Simulation summary

CdZn2S2Se (#21) (+1.5% (001) biaxial strain) was studied in DFT-HSE06, where its lowest ω_opt(Γ) (< 0 if imaginary) equals 35.93 cm-1.

Os2AlInO8 (P-1) was studied in DFT-PBEsol, where its excess enthalpy over a mechanical mixture of P21/c OsAlO4 and P21/c OsInO4 equals 18.66 meV/atom, its polycrystalline Poisson's ratio ν (Hill average) equals 0.311, its polycrystalline longitudinal sound velocity equals 6.530 km s⁻¹, its vt (polycrystal) equals 3.419 km s⁻¹ and its Debye characteristic temperature from elastic data equals 516.2 K.

1T-VSe2 (P-3m1) (+0.8% biaxial strain in the (0001) plane) was studied in HSE06+D3(BJ), where its magnetic moment equals 0.34 Bohr magnetons per atom.

Within DFT-r2SCAN, AgGaGe5 (P4/mmm) is found to have a DOS near EF (about ±0.2 eV) of 0.365 states/eV per atom.

Within MACE-MPA-0 (machine-learned potential), NaLi2MoF6 (#148) (uniaxial ε_[0001] = +3%, ε⊥ = 0) is found to have an E_strained − E_unstrained of 3.880 meV/atom and an applied uniaxial stress (σ > 0 for tension) of 3.193 GPa.

BaFeRhP2 (#119) (uniaxially strained by +0.5% along [001]) was studied in DFT-PBEsol, where its DOS near EF (about ±0.2 eV) equals 0.444 states/eV per atom, its E_strained − E_unstrained equals 0.156 meV/atom and its applied uniaxial stress (σ > 0 for tension) equals 0.522 GPa.

TaNb3Mo2C3 (#156) was studied in DFT-HSE06, where its DOS near EF (about ±0.2 eV) equals 0.317 states/eV per atom.

TaCo2B2 (#139) (-1.5% (110) biaxial strain) was studied in DFT-HSE06, where its lowest ω_opt(Γ) (< 0 if imaginary) equals 156.8 cm-1.

ordered Y3ZnAl1.5In0.5 (#107) was studied in SG4, where its atomic volume equals 23.0 Å³/atom.

ordered Sn0.4375Ge0.375Si0.1875 (#6) was studied in SevenNet-l3i5 (machine-learned potential), where its modulus of rigidity (Hill average) equals 18.95 GPa, its Young's modulus (Voigt–Reuss–Hill average) equals 51.03 GPa, its polycrystalline Poisson's ratio ν (Hill average) equals 0.346, its empirically predicted hardness HV equals 2.862 GPa, its polycrystalline longitudinal sound velocity equals 3.985 km s⁻¹ and its vt (polycrystal) equals 1.932 km s⁻¹.

Within DFT-HSE06, γ-silicon nitride (+1% (111) biaxial strain) is found to have a calculated energy band gap of 4.55 eV. When unstrained Si3N4 (γ, spinel, Fd-3m) is measured, the band gap is 5.05 eV (direct).

Within WC, CsCaAs (#129) is found to have an electron band mass of 0.21 mₑ.

CoCuAl (#107) (uniaxially strained by -1.2% along [110]) was studied in DFT-r2SCAN, where its unit cell dimension a equals 2.817 Å, its lattice parameter c equals 8.703 Å, its mass per unit volume equals 7.186 g/cm³, its mean nearest-neighbour (NN) spacing equals 2.420 Å, its shortest Cu–neighbor distance in the first coordination shell equals 2.473 Å and its longest center-to-vertex distance in the Cu coordination polyhedron equals 2.873 Å.

Within DFT-PBEsol, PbSi6C7 (#119) is found to have an elastic modulus C33 of 337.0 GPa, an elastic modulus C44 of 182.1 GPa, a polycrystalline Poisson's ratio ν (Hill average) of 0.198, a polycrystalline longitudinal sound velocity of 9.121 km s⁻¹, a vt (polycrystal) of 5.600 km s⁻¹ and a Debye characteristic temperature from elastic data of 821.2 K.

Within DFT (LDA), LaYNi8Ge2 (#71) is found to have a DOS near EF (about ±0.4 eV) of 0.676 states/eV per atom.

Within DFT-PBEsol, Al4PBiSb2 (P-4m2) is found to have a directional harmonic mean hole mass ⟨1/mh*⟩⁻¹ of 0.141 mₑ, a modulus of rigidity (Hill average) of 29.74 GPa, a Young's modulus (Voigt–Reuss–Hill average) of 76.02 GPa, an elastic modulus C11 of 104.2 GPa and an elastic modulus C12 of 25.55 GPa.